r²SCAN predicts that La3NS3 (Pnma, #62) has a static dielectric constant κ of 20.

r²SCAN predicts that NaCN2H (sodium hydrogen cyanamide) (Pbcm, #57) has a static dielectric constant κ of 6.

r²SCAN predicts that RbHgF3 (I4/mcm) has a static dielectric constant κ of 12.

GGA-PBEsol predicts that RbNa3Mg4F12 (Cmcm) has a static dielectric constant κ of 9.

Measurements on NaCl (phase not stated) find a static permittivity of 5.9 (at 60 Hz). r2SCAN+rVV10 gives zinc-blende table salt a static dielectric constant κ of 3.

r²SCAN predicts that CsO3Sb (R-3, #148) has a static dielectric constant κ of 7.

r²SCAN predicts that Ca2PdTiO6 (P21/m) has a static dielectric constant κ of 156.

As measured, BaTiO3 (perovskite) has a static permittivity of 1700 (ceramic, 298 K, at 2200 Hz). r²SCAN gives BaTiO3 (I4cm) a static dielectric constant κ of 102.